DFT results

Calculations on the (101) facet of Nb₅Te₄ [I4/m] (10.3 Å film) with r²SCAN yield a work function Φ of 4.15 eV.
With GGA-PBEsol, we obtain for the (100) surface of Bi2O2S [Pnnm] (7.6 Å film) a theoretical bandgap energy of 1.63 eV.
Calculations on the (11-20) facet of CoNi₂InSb [P-6m2] (6.2 Å film) with r2SCAN+rVV10 yield a work function Φ of 4.57 eV.
With r²SCAN, we obtain for LaYFe2CGe2 [Cm] a formation energy of -0.50 eV/atom.
Calculations on a neutral Ni vacancy (site 3 of 5) in WNi14Ga [P4/mmm] (32-atom cell, from the pure elements) with r²SCAN yield a formation energy of 1.82 eV.
Calculations on a neutral Mn vacancy (V(Mn)) in MnGeCl₄ [C2/m] (36-atom cell) with r²SCAN yield a total spin magnetic moment of the cell of 23 μB and a maximum spin magnetic moment on a single atom of 4.525 μB.
With GGA-PBEsol, we obtain for Mn₂Ge [Fmmm] a density of states within about 0.4 eV of the Fermi energy of 0.989 states/eV per atom, a spin polarization near the Fermi level of 18.38 % and a maximum spin magnetic moment on a single atom of 2.343 μB.
With MS0, we obtain for neutral interstitial Al (Alᵢ) in CuAlGe [F-43m] (24-atom cell, from the pure elements) (remark: doubtful: it includes the strain energy of another functional's geometry) a formation energy of 1.82 eV.
With PET-OMat-S (machine-learned potential), we obtain for substitutional Ni on the Co site (Ni(Co)) in ScZrRuCo [F-43m] (1 in 8) a substitution energy of -0.12 eV.
With r²SCAN, we obtain for a neutral Co vacancy (V(Co)) in Cr₃Co [Pm-3n] (32-atom cell) a density of states within about 0.4 eV of the Fermi energy of 0.955 states/eV per atom, a spin polarization near the Fermi level of 4.01 %, a total spin magnetic moment of the cell of 17.54 μB and a maximum spin magnetic moment on a single atom of 1.446 μB.
With GGA-PBEsol, we obtain for neutral interstitial Cs (Csᵢ) in Cs₂Hg₃Se₄ [C2/m] (36-atom cell) (remark: doubtful: the moment doesn't fit the electron count, so bands are partly filled on this k-mesh) a total spin magnetic moment of the cell of 0.750 μB and a maximum spin magnetic moment on a single atom of 0.143 μB.
Calculations on substitutional Mg on the Au site (Mg(Au)) in NbAu₂ [P6/mmm] (1 in 18) with r²SCAN yield a cell parameter a of 4.659 Å, a unit cell dimension c of 2.748 Å, an average distance from the dopant site to its 11 nearest neighbors of 2.881 Å and a ΔV_atom/V_atom of 0.018 %.